Simulation summary

ZrSnPt2Se8 in P1 | mTASK | theoretical electronic band gap: 1.1 eV